Simulation summary

- non-crystalline ZrO2 layer over a non-crystalline Al2O3 underlayer, Zr atom (bonded to 6 O at 1.98 to 2.79 Å; 2.3 Å from the defect's centre; 1.7 Å into the amorphous ZrO2 from the interface) at an O vacancy (charge +2; 1.8 Å into the amorphous ZrO2 from the interface) in a stack: HSE06 (remark: one small model of the interface; includes a wider rearrangement of the stack) ground-state IAO charge of Zr 1.62 e